Simulation summary

compound, space group, case, functional, remark, result
ZnGaInO4, "P2/m, no. 10", "aluminum–vacancy defect pair (Al_Zn–v_Ga), ordered cations, spin moment of 1 μB in the +1 charge state and 0 μB in the 0 charge state", r2SCAN + one-dimensional multiphonon theory with HSE06 coupling, "one charge is never the lowest (negative U); the spin is unsure; from an extrapolated curve; other routes probably dominate; such values missed their lab check badly, and real capture can be far faster", "σp (direct multiphonon, 300 K, q = 0) 3.6e-16 cm²"
rutile TiO2, -, "iron-for-titanium substitution, spin-polarized, total moment 5 μB at charge state -1 and 4 μB at charge state -2", HISS + one-dimensional multiphonon theory with HSE06 coupling, "depends on the cell's size; from an extrapolated curve; such values missed their lab check badly, and real capture can be far faster", direct MPE electron capture cross section at 300 K (initial charge -1) 1e-15 cm²
α-Al2O3, "R-3c, no. 167", "yttrium–vacancy defect pair (Y_Al–v_O), overall spin moment 0 μB when the defect charge is +2, 1 μB when it is +1, metastable arrangement when it is +1", r2SCAN + one-dimensional multiphonon theory with HSE06 coupling, "such values missed their lab check badly, and real capture can be far faster", "σp (direct multiphonon, 300 K, q = +1) 5.1e-23 cm²"
4H-SiC, -, "chlorine–vacancy defect pair (Cl_C–v_Si), hexagonal Si site plus cubic (k) C site, M(q = +2) = 1 μ_B, M(q = +1) = 2 μ_B", HISS + one-dimensional multiphonon theory with HSE06 coupling, "the spin is unsure; may be a broken-symmetry spin state; other routes probably dominate; such values missed their lab check badly, and real capture can be far faster", "σp (direct multiphonon, 300 K, q = +1) 2.9e-20 cm²"
wurtzite GaN, P63mc, "Al on Ga's site next to a vacancy of N, net spin 0 μB at charge +3 and 1 μB at charge +2", r2SCAN + one-dimensional multiphonon theory with HSE06 coupling, "one charge is never the lowest (negative U); the pair isn't bound at some charges; from an extrapolated curve; other routes probably dominate; such values missed their lab check badly, and real capture can be far faster", direct MPE electron capture cross section at 300 K (initial charge +3) 2.2e-18 cm²
monoclinic ZrO2, "P2_1/c, no. 14", "interstitial carbon, overall spin moment 1 μB when the defect charge is -1, 0 μB when it is -2, metastable arrangement when it is -1", HISS + one-dimensional multiphonon theory with HSE06 coupling, "one charge is never the lowest (negative U); depends on where the coupling is taken; such values missed their lab check badly, and real capture can be far faster", direct MPE electron capture cross section at 300 K (initial charge -1) 4.3e-19 cm²
diamond cubic Si, -, "sulfur–sulfur defect pair (S_Si–S_Si), spin-polarized, total moment 1 μB at charge state +1 and 0 μB at charge state 0", HSE06 + one-dimensional multiphonon theory, "depends on the cell's size; from an extrapolated curve; other routes probably dominate; such values missed their lab check badly, and real capture can be far faster", "direct MPE electron capture cross section at 300 K (initial charge +1) 4e-15 cm²; direct MPE electron capture cross section at 150 K (initial charge +1) 3.5e-15 cm²; direct MPE electron capture cross section at 450 K (initial charge +1) 5e-15 cm²; electron trapping coefficient at 300 K via direct multiphonon emission, trap charge state +1 prior to capture 8.3e-08 cm³/s; thermal activation energy of σn near 300 K, electron capture at q = +1 0.01 eV"
quartz (SiO2), "P3_221, no. 154", "carbon–germanium defect pair (C_Si–Ge_Si), spin-polarized, total moment 1 μB at charge state +1 and 0 μB at charge state 0", HISS + one-dimensional multiphonon theory with HSE06 coupling, "one vibration describes it poorly; the carrier changes its orbital on the way; from an extrapolated curve; such values missed their lab check badly, and real capture can be far faster", "σp (direct multiphonon, 300 K, q = 0) 3.4e-20 cm²"